{"compound": "HfO₂/SiO₂ gate stack on Si(001)", "system": "O vacancy (charge +2; 4.5 Å into the amorphous HfO2 from the SiO2/HfO2 interface nearest the channel's upper face; nearest its centre are O at 1.8 Å, O at 2.0 Å and O at 2.1 Å) in a stack", "method": "PBEsol on HSE06 geometries", "remark": "atoms' shifts narrowly missed their lab check; one small model of the interface; includes a wider rearrangement of the stack", "initial-state contribution to the defect-induced O 1s binding-energy shift of an atom 2.8 Å from the defect's center [eV]": 0.31, "initial-state O 1s BE shift due to the defect for the atom with the lower of 2 distinct values 2.9 Å from its center [eV]": 0.03, "initial-state O 1s core-level shift (CLS) in binding energy due to the defect for a single atom at 2.9 Å from its centre (higher in value of 2 inequivalent sites there) [eV]": 0.09, "initial-state contribution to the defect-induced O 1s binding-energy shift of an atom 3.1 Å from the defect's center [eV]": -0.24, "initial-state contribution to the defect-induced O 1s binding-energy shift of an atom 3.2 Å from the defect's center [eV]": 0.34, "average initial-state O 1s BE shift due to the defect for 2 atoms 3.8 Å from its center [eV]": 0.02}